First-principles data

Pb4GeSe5(100) slab [#79], slab thickness = 9.5 Å; PBEsol; VBM depth below vacuum: 4.63 eV
ordered Sn0.25Si0.25Ge0.5(10-10) slab [#164], 3.6 Å layer with hydrogen surface passivation; r²SCAN+SOC; VBM depth below vacuum: 4.89 eV
In2MnZr2S6 [C2/m], (010) surface, 10.9 Å film; AM05 (remark: not the ground state); VBM depth below vacuum: 5.04 eV
ordered In0.5Ga0.5S0.5Te0.5, neutral Te_S in a sheet, supercell size: 36 atoms; SOGGA (remark: doubtful); VBM depth below vacuum: 5.84 eV
ordered Mg0.5Cd0.5S0.5Te0.5(11-20) slab [#160], slab thickness = 4.3 Å; HSE06; VBM depth below vacuum: 6.48 eV
PbCdOCl2(010) slab [#14], slab thickness = 18.1 Å; PBEsol; VBM depth below vacuum: 6.92 eV
CdSn4Se5(110) slab [#87], slab thickness = 13.2 Å; PBEsol; VBM depth below vacuum: 4.18 eV
Fr2MoOCl5(100) slab [#107], slab thickness = 14.5 Å; BEEF-vdW; VBM depth below vacuum: 5.74 eV
KPtO6I [P312], (11-20) surface, 10.4 Å film; r²SCAN+D3(BJ)-ATM; VBM depth below vacuum: 6.55 eV
In2AlP3(010) slab [#8], slab thickness = 6.1 Å; r²SCAN; VBM depth below vacuum: 5.61 eV
ordered Cs0.2Rb0.8Br(110) slab [#139], slab thickness = 10.4 Å; HSE06; VBM depth below vacuum: 6.49 eV
Ag2GeS2Se(100) slab [#36], slab thickness = 11.8 Å; HSE06; VBM depth below vacuum: 6.12 eV
K2PbSnAs2 [P3m1], (11-20) surface, 8.4 Å film; HISS+SOC; VBM depth below vacuum: 3.66 eV
KBaSb(110) slab [#216], slab thickness = 17.3 Å; MGGAC; VBM depth below vacuum: 3.26 eV
RbBiF6 [R-3], (11-20) surface, 15.7 Å film; HISS; VBM depth below vacuum: 12.35 eV
MgCu2GeSe4(100) slab [#121], slab thickness = 5.7 Å; r²SCAN+D3(BJ); VBM depth below vacuum: 5.54 eV
TlGeI3(010) slab [#62], slab thickness = 6.5 Å; sX-LDA; VBM depth below vacuum: 6.45 eV
Ta2WMoO11 [#160], two-dimensional crystal, 1L; TPSS (remark: doubtful); VBM depth below vacuum: 8.94 eV
RbSbO2(001) slab [#15], slab thickness = 9.3 Å; r²SCAN+D3(BJ)-ATM; VBM depth below vacuum: 4.52 eV
CsClF6(11-20) slab [#166], slab thickness = 14.3 Å; PBEsol; VBM depth below vacuum: 7.79 eV
CdZnTe2 [Pmc21], (010) surface, 7.7 Å film; PBEsol; VBM depth below vacuum: 5.21 eV
La2GeI2 [#166], two-dimensional crystal, 2-layer stack; r²SCAN+D3(BJ); VBM depth below vacuum: 5.06 eV
OsTlO3 [R-3], (10-11) surface, 9.0 Å film; PBEsol; VBM depth below vacuum: 3.78 eV
SrNiF4, (010)-cut slab, with a thickness of about 7 Å, orientation given in the ordered crystal's own axes; BEEF-vdW (remark: not the ground state); VBM depth below vacuum: 6.34 eV
BaCu2Te2(010) slab [#62], slab thickness = 6.6 Å; LDA; VBM depth below vacuum: 3.93 eV
Pb4SnSe2Te3(100) slab [#107], slab thickness = 4.4 Å; WC; VBM depth below vacuum: 4.65 eV
magnesium sesquicarbide(100) slab [#12], slab thickness = 4.7 Å; PBEsol; VBM depth below vacuum: 4.35 eV
Li3BrI2(010) slab [#44], slab thickness = 13.1 Å; r²SCAN+rVV10; VBM depth below vacuum: 6.97 eV
Cs2LaAgI6(10-10) slab [#164], slab thickness = 7.2 Å; SCAN+rVV10; VBM depth below vacuum: 5.27 eV
ordered Hf0.8Ti0.2S0.2Se1.8, neutral Ti_Hf (site 2 of 4) in a sheet, supercell size: 30 atoms; HISS; VBM depth below vacuum: 6.45 eV
ordered W0.5Mo0.5S2 [#35], two-dimensional crystal, 3-layer stack; BEEF-vdW; VBM depth below vacuum: 5.64 eV
LiCaAs(001) slab [#62], slab thickness = 7.8 Å; HSE06; VBM depth below vacuum: 2.97 eV